Computed values

C4 Mo1 Zr3 (C2/m) by GGA-PBEsol => minimum first-shell coordination distance d_min of C 2.223 Å, distance from C to its farthest first-shell neighbor 2.341 Å
C2 Ta1 Ti1 (C2/m) by r²SCAN => minimum first-shell coordination distance d_min of C 2.167 Å, distance from C to its farthest first-shell neighbor 2.239 Å
C1 Hf3 N3 Zr1 (Pm) by GGA-PBEsol => minimum first-shell coordination distance d_min of C 2.250 Å, distance from C to its farthest first-shell neighbor 2.271 Å
C5 Nb4 Ta1 (C2/m) by GGA-PBEsol => minimum first-shell coordination distance d_min of C 2.207 Å, distance from C to its farthest first-shell neighbor 2.241 Å
Si6C5Ge (Cm) by GGA-PBE => minimum first-shell coordination distance d_min of C 1.860 Å, distance from C to its farthest first-shell neighbor 2.018 Å
C2 Nb1 Ta1 (Cm) by GGA-PBE => minimum first-shell coordination distance d_min of C 2.224 Å, distance from C to its farthest first-shell neighbor 2.258 Å
C2 N4 O1 Y2 (C2/c) by GGA-PBE => minimum first-shell coordination distance d_min of C 1.231 Å, distance from C to its farthest first-shell neighbor 1.239 Å